Simulation summary

1. amorphous In2O3, O atom (neighbours In at 2.10 Å (which has 5 O), In at 2.18 Å (5 O), In at 2.19 Å (3 O), In at 2.29 Å (5 O); 2.51 Å from the defect) at an O vacancy holding two H (charge 0; as two H on metals; the missing O was bonded to 4 In; nearest metals In at 2.1 Å, In at 2.2 Å, In at 2.4 Å, In at 2.9 Å and In at 3.9 Å): r2SCAN ΔSCF (remark: not checked against measurements; a learned potential made the glass) core-level O 1s binding-energy shift (relative to its element's mean in the defect-free film) 0.22 eV
2. clean Ge(001) 2×1, reaction SbH3(g) → SbH2* + H* (dissociative adsorption; SbH2 goes to the Ge atom and H to the Sn atom) at the two atoms of one dimer (bare Ge and bare Sn), 2.56 nm² supercell: transition-state theory on r2SCAN+rVV10 (remark: this method missed its lab check on barriers; a barrierless path may exist; a lower path may exist) log10 of the rate of crossing the barrier in s⁻¹ (from the gas at 1 Torr, per free site, 300 °C) 2.8, log10 of the rate of crossing the barrier in s⁻¹ (from the gas at 1 Torr, per free site, 400 °C) 2.7, log10 of the rate of crossing the barrier in s⁻¹ (from the gas at 1 Torr, per free site, 500 °C) 2.7, log10 of the rate constant of crossing the barrier in s⁻¹ (from the adsorbed state, 300 °C) 6.2, log10 of the rate constant of crossing the barrier in s⁻¹ (from the adsorbed state, 400 °C) 7.1, log10 of the rate constant of crossing the barrier in s⁻¹ (from the adsorbed state, 500 °C) 7.8
3. H-covered Si(001)-2×1, strained by −3.0% in its plane, neutral Ga atom on Si's site, 2.22 nm² cell: r2SCAN+rVV10 (remark: this method missed its lab check) segregation energy from the ninth atomic layer to the sixth atomic layer (negative if favourable) 0.01 eV, segregation energy from the ninth atomic layer to the top atomic layer, with that site's H gone to the gas as ½ H2 (negative if favourable) -0.03 eV
4. amorphous In-Ga oxide (In:Ga = 2:1), O atom (bonded to 3 In; 3.93 Å from the defect) at an O vacancy holding one H (charge +1; as H on metal; the missing O was bonded to 1 In and 2 Ga; nearest metals Ga at 1.9 Å, Ga at 2.5 Å, In at 2.6 Å, In at 2.9 Å and Ga at 3.6 Å): LAK on r2SCAN geometries (remark: such values missed their lab check; a learned potential made the glass) quadrupole coupling C_Q of ¹⁷O 3.80 MHz